Simulation summary

Compound & Symmetry & Case & Theory & Remark & Result \\
\hline
CrMnSb2O8 & Cmmm & (100) surface, 9.6 Å film & DFT (PBEsol) & not the ground state; doubtful: this method may have relaxed the cell to another structure than the given one & vacuum work function 5.58 eV \\
InB$_{3}$N$_{4}$ & P3m1 & V$_{N}^{×}$ (site 1 of 4), 32-atom supercell & DFT (PBEsol) & - & DOS within ~0.4 eV of E$_{F}$ 0.113 states/eV per atom \\
Pd$_{3}$Se$_{4}$ & I4$_{1}$/amd & - & r²SCAN+SOC & - & DOS within ~0.4 eV of E$_{F}$ 0.493 states/eV per atom \\
MgHg$_{2}$S$_{3}$ & Imm2 & In$_{Hg}$, 1-in-10 replacement & DFT (PBEsol) & - & substitutional energy -0.34 eV \\
BaVS2O8 & R-3 & - & r²SCAN+rVV10 & - & largest local spin magnetic moment μ$_{spin}$ 2.448 Bohr magnetons \\
WRhPt & I4mm & - & DFT (PBEsol) & - & formation enthalpy -0.26 eV per atom \\
ordered SnS$_{1.5}$Se$_{0.5}$ & P$\bar{1}$ & sheet, number of layers: 1 & SCAN+rVV10 & - & ionization energy 6.81 eV \\
Ba3SrPt3 & R-3 & (11-20) surface, 9.3 Å film & DFT-LDA & - & vacuum work function 2.65 eV \\